Formula & Symmetry & Method & Remark & Hole mass (harmonic mean over directions) [m_e] \\
\hline
Zn$_{2}$Cd$_{2}$SSe$_{2}$Te & Amm2, #38 & LDA & doubtful: the gap is so narrow that the bands may be inverted & 0.123 \\
Cs$_{2}$AgF$_{3}$ & Immm, #71 & PBEsol & doubtful & 4.737 \\
CaZnO$_{2}$ & P3$_{1}$21, #152 & r²SCAN & - & 3.558 \\
Ir$_{2}$Bi$_{2}$SeS & P2$_{1}$, #4 & vdW-DF3-opt1 & doubtful & 0.357 \\